compound & space group & method & result \\
\hline
wurtzite-derived BeSiN$_2$ & - & DFT-r2SCAN & upper limit of the energy barrier to polarisation reversal 321 meV per atom; upper limit of the intrinsic coercive field 62.0 MV/cm; energy of the nonpolar reference structure relative to the polar phase 321 meV per atom \\
Mg2SiO4 & Cmc21 & DFT-r2SCAN & upper limit of the energy barrier to polarisation reversal 18.1 meV per atom; potential-well depth of the polar phase (upper limit) 8.9 meV per atom; upper limit of the intrinsic coercive field 16.8 MV/cm; energy of the nonpolar reference structure relative to the polar phase 18.1 meV per atom \\
tetragonal GaLaO$_2$S & P4mm & DFT-r2SCAN & upper limit of the energy barrier to polarisation reversal 390 meV per atom; upper limit of the intrinsic coercive field 54.5 MV/cm; energy of the nonpolar reference structure relative to the polar phase 390 meV per atom \\
AlTaO4 & I41md & DFT-r2SCAN & upper limit of the energy barrier to polarisation reversal 199 meV per atom; potential-well depth of the polar phase (upper limit) 59.3 meV per atom; upper limit of the intrinsic coercive field 103 MV/cm; energy of the nonpolar reference structure relative to the polar phase 59.3 meV per atom \\
orthorhombic Cu$_2$SiTe$_2$Se & Cmc2$_1$ & DFT-r2SCAN & upper limit of the energy barrier to polarisation reversal 197 meV per atom; potential-well depth of the polar phase (upper limit) 197 meV per atom; upper limit of the intrinsic coercive field 35.1 MV/cm; energy of the nonpolar reference structure relative to the polar phase 197 meV per atom \\
CaGa2O4 & Pna21 & DFT-r2SCAN & upper limit of the energy barrier to polarisation reversal 64.6 meV per atom; potential-well depth of the polar phase (upper limit) 58.8 meV per atom; upper limit of the intrinsic coercive field 238 MV/cm; energy of the nonpolar reference structure relative to the polar phase 58.8 meV per atom \\
AgZnPS4 & Pna21 & DFT-r2SCAN & upper limit of the energy barrier to polarisation reversal 285 meV per atom; potential-well depth of the polar phase (upper limit) 285 meV per atom; upper limit of the intrinsic coercive field 57.6 MV/cm; energy of the nonpolar reference structure relative to the polar phase 285 meV per atom \\
Cu3VO6 & Cmc21 & DFT-r2SCAN & upper limit of the energy barrier to polarisation reversal 60.9 meV per atom; energy of the nonpolar reference structure relative to the polar phase 60.9 meV per atom \\
hexagonal MgK$_6$O$_4$ & P6$_3$mc & DFT-r2SCAN & upper limit of the energy barrier to polarisation reversal 114 meV per atom; potential-well depth of the polar phase (upper limit) 114 meV per atom; upper limit of the intrinsic coercive field 320 MV/cm; energy of the nonpolar reference structure relative to the polar phase 114 meV per atom \\
orthorhombic NaB$_3$H$_8$ & Pmn2$_1$ & r²SCAN+rVV10 & upper limit of the energy barrier to polarisation reversal 186 meV per atom; potential-well depth of the polar phase (upper limit) 186 meV per atom; energy of the nonpolar reference structure relative to the polar phase 186 meV per atom \\